r²SCAN molecular dynamics run on bare 4H-SiC(11-20), recoil ejection of Si from the surface, Si atom 0.23 Å below the topmost atom, with 3 Si-C bonds to the surface, 14.0 eV recoil along the outward surface normal, 1.07 nm² cell, 0 K, single trajectory finished: restoring force on the silicon atom at t = 54.75 fs = 1.80 eV/Å, restoring force on the silicon atom at t = 69.74 fs = 0.79 eV/Å, restoring force on the silicon atom at t = 90.53 fs = 0.31 eV/Å